Calculated properties

crystal & case & method & remark & segregation energy from the film's middle (negative if favorable) [eV per Ga] \\
\hline
a free-standing (-111) film of 6 cation layers cut from monoclinic (P21/c) Hf0.5Zr0.5O2 & Hf and Zr in alternate planes, bare, doped with 2 Ga for Hf and 1 O vacancy per 44 Å² cell, dopants in the second cation layer & PBEsol on r2SCAN+rVV10 geometries & the same calculation in r2SCAN+rVV10 missed its lab check; includes a move of the O vacancy to the surface & -0.261 \\